DFT results

## gaseous InMe(acac), name: (acetylacetonato)(methyl)indium
ωB97M-V//ωB97X-D3(BJ) results
In 5s share of the orbital emptied by vertical ionization: 33 %
In 5p share of the orbital emptied by vertical ionization: 29 %
C 2p share of the orbital emptied by vertical ionization: 19 %
O 2p share of the orbital emptied by vertical ionization: 7 %
share of the orbital emptied by vertical ionization that lies outside the free atoms' occupied shells: 6 %
root-mean-square radius of the orbital emptied by vertical ionization: 2.0 Å

## monoclinic hafnia (P2$_1$/c, monoclinic), defect pair of O-site C and Hf-site Sr, charge +4, at a 3-fold site of O, C1 symmetry, local vibrational mode: the 2nd highest of 4
r²SCAN results
remark: its lab check passed, but had no case like this
harmonic wavenumber: 1426 cm-1
harmonic wavenumber (¹³C in place of ¹²C at the defect's C): 1386 cm-1

## gas-phase ion-pair formation e⁻ + SnMe2Cl2 → SnMeCl2⁻ + CH3⁺ + e⁻
B2GP-PLYP-D3(BJ)//ωB97X-D3(BJ) results
remark: not checked against measurements
thermochemical threshold energy at 0 K: 9.49 eV

## CaRu2As2 (I4/mmm), r2SCAN structure
HSE06 + Boltzmann transport with a constant mean free path results
remark: not checked against measurements
transverse orbital magnetoresistance Δρ/ρ (averaged over three axes, with field times mean free path at 100 T nm): 0.35 %
transverse orbital magnetoresistance Δρ/ρ (averaged over three axes, with field times mean free path at 1000 T nm): 14 %
longitudinal orbital magnetoresistance Δρ/ρ (averaged over three axes, with field times mean free path at 100 T nm): 0.14 %
longitudinal orbital magnetoresistance Δρ/ρ (averaged over three axes, with field times mean free path at 1000 T nm): 5.2 %

## 180° wall between polar domains on the (11$\bar{2}$0) plane of wurtzite Zn$_{0.667}$Mg$_{0.333}$O, armchair IDB, one randomly generated alloy supercell, N = 240 sites
PBEsol on r2SCAN+rVV10 geometries results
remark: not checked against measurements
wall energy: 177 mJ/m²
mean barrier for the wall to move one step, held flat: 114 mJ/m²

## P-4m2 phase of Si$_3$Ge with arsenic substituted for 2.08% of its germanium atoms (2.5×10²⁰ dopants per cm³), long-range-ordered alloy, regularly spaced neutral dopants, constrained to the pristine r2SCAN cell, no SO coupling
r²SCAN results
remark: the same calculation in HSE06 missed its lab check; the sampled k-points may miss some valleys
optical effective mass (undoped host with as many electrons in jellium): 0.436 m_e
unscreened plasma energy (undoped host with as many electrons in jellium): 0.892 eV

## reaction MoHCp2* → MoH(Cp)* + (Cp)* on Si-terminated tetragonal MoSi2(112)
r2SCAN+rVV10//rev-vdW-DF2 results
remark: this method puts whole depositions too far uphill; the surface itself rearranges
reaction energy (each species adsorbed separately): -1.53 eV

## C$_{96}$H$_{54}$ model of a-C:H at 36 at% H, one Kr atom, guest in the most stable position of one cell, its centre 2.89 Å from the nearest atom of the empty glass, nearest guest–host pair Kr–H at 2.90 Å
r2SCAN+rVV10 results
remark: not checked against measurements; the glass is a bond-switching model
solution energy (from the free gas, negative if bound): -0.40 eV
zero-point correction to the solution energy: 0.01 eV